Simulation summary

Formula	Case	Theory	Remark	Magnetization integrated over the atomic spheres of the AlF2 at 67.79 fs [μ_B]	Magnetization integrated over the atomic spheres of the AlF2 at 86.89 fs [μ_B]	Magnetization integrated over the atomic spheres of the AlF2 at 113.53 fs [μ_B]
rearranged form of amorphous Al2O3 with F, then modified (O replaced by 2 F: 0.9 per nm²)	recoil ejection of AlF2 from the surface, 15.64 eV center-of-mass recoil of AlF2 along the outward normal, with its Al atom 1.32 Å below the highest atom and 2 Al-O bonds to the substrate, cell area 1.11 nm², T = 0 K, one trajectory	r2SCAN molecular dynamics	a learned potential made the glass	0.00	0.00	0.15